| compound | system | functional | remark | transition-state destabilisation relative to the clean surface, both energies referenced to the gas (positive = less stable) [eV] |
|---|---|---|---|---|
| the reaction CH2C(C)CHC* → CH2CCHC* + C* on Ru(0001) precovered with 9.8 O per nm² | 1.02 nm² cell | rev-vdW-DF2 | this method missed its lab check on clean surfaces' barriers; the barrier may be too high, as the path starts above the reactants' lowest state | 2.48 |
| the reaction N2H4* → 2 NH2* on Mo(110) precovered with 1.1 PhEt per nm² | 1.75 nm² cell, PhEt: ethylbenzene | rev-vdW-DF2 | this method missed its lab check on clean surfaces' barriers; the clean surface's cell may differ in width | 0.20 |